[r2SCAN ΔSCF on r2SCAN+rVV10 geometries] pristine platinum (111) substrate, surface Pt atom (bonded to 9 Pt, and to O of the adsorbate; level with the adsorbate-free surface's top heavy atom) beside intact adsorbed hexafluoroacetylacetone (enol), surface concentration Γ = 0.94 nm⁻² (remark: its lab check passed, but had no case like this): core-level Pt 4f7/2 binding energy (from the Fermi level, calibrated to one measured line) = 71.30 eV, core-level Pt 4f7/2 binding-energy shift (relative to the substrate's own line) = 0.23 eV, initial-state part of the Pt 4f7/2 shift (relative to the substrate's own line) = 0.14 eV, final-state (screening) part of the Pt 4f7/2 shift (relative to the substrate's own line) = 0.09 eV